Calculated properties

- CuSn2 (#62): LDA ΔH_f 0.1 eV atom⁻¹
- lanthanum yttrium sulfide (001) (#11), 15.6 Å film: HSE06 calculated E_g (direct) 2.059 eV
- Cs5CuBi2 (10-10) (#166), 9.3 Å film: optB88-vdW electron work function 2.1 eV
- Y2CBr2 (R-3m), sheet, 3 layers: optB88-vdW conduction band minimum below the vacuum level 5.2 eV
- Nb5Ni, (010)-oriented film, about 13 Å thick ({110} on the underlying cubic axes), with V for the outermost Nb: HSE06 electron work function 4.3 eV
- niobium tetratelluride (#15), Au at the Nb position, 1 in 6: PET-OMat-S (machine-learned potential) substitution energy 2.5 eV
- NbNi3 (0001) (#194), 8.5 Å film: PBEsol N(E) within ~0.2 eV of E_F 0.697 states/eV per atom
- Cd4S3Se (Pm), neutral Cd interstitial, 32-atom cell: r2SCAN maximum host-atom displacement 0.211 Å
- Ag4Zn5Al (#123): HSE06 (remark: doubtful: it includes the strain energy of another functional's geometry) ΔH_f 0.0 eV atom⁻¹
- Mg2Pt4Pd2B, (101) film, about 9 Å thick ({111} on the underlying cubic axes), with Hg for the outermost Mg: HSE06 electron work function 5.1 eV
- Ti2FeAl3 (10-10) (#194), 8.7 Å film: PBEsol calculated energy gap 0.0 eV
- Sc3NiCu2 (010) (#65), 6.7 Å film: r2SCAN surface energy per unit area 1.4 J m⁻²
- CdHfF6, (001) film, about 8 Å thick, with H for the outermost F: PBEsol ionisation energy 7.0 eV
- NaLi3Mn2Br4Cl4 (#6): r2SCANh net magnetization 0.7 Bohr magnetons per atom
- Ni5O8 (100) (#12), 9.0 Å film: vdW-DF2 (remark: not the ground state) conduction band minimum below the vacuum level 5.2 eV
- Sc7Te (#63), P at the Te position, 1 in 4: PBEsol (remark: doubtful: it relaxed to a cell whose proportions differ from the given one's by over 8%) N(E) within ~0.4 eV of E_F 1.336 states/eV per atom